Computed values

originally bare (0001) face of alpha-Al₂O₃ after uptake of 10.2 HBr molecules per square nanometer, 1.37 nm² surface cell by r2SCAN+rVV10 (remark: a rebuilt layer, which a real surface needn't reach) → mean Bader charge on the unmodified surface, lifted O bonded to 2 added H -1.71 e, mean Bader charge after the modification, lifted surface O bonded to 2 H of the added atoms -1.37 e, initial mean length of the O–Al back bonds that survive modification, for surface O that ends up lifted and bonded to 2 added H 1.687 Å, ⟨d(O–Al)⟩ after modification (unbroken back bonds, lifted surface O bound to 2 added H) 1.852 Å
clean Mo(110) surface, pentanenitrile adsorbed, surface cell area 1.12 nm², p = 10 Pa by transition-state theory on rev-vdW-DF2//r2SCAN+rVV10 (remark: this method missed its lab check on desorption) → log10(equilibrium coverage) of the molecularly adsorbed species at 250 °C, as a fraction of sites and with reactions neglected 0.0